Calculated properties

a free-standing Hf$_{0.5}$Zr$_{0.5}$O$_2$ slab (parent phase: polar orthorhombic Pca21, orientation: (011), cation layers: 8) (polar axis c, Hf and Zr in alternate planes, with 1 × (O replaced by NH) on each face per 37 Å² cell, faces named by its polarization as cut) was studied in LDA on r2SCAN+rVV10 geometries (remark: not checked against measurements), where its energy of the crystal that it was cut from relative to the bulk monoclinic (P21/c) phase equals 43.3 meV per cation.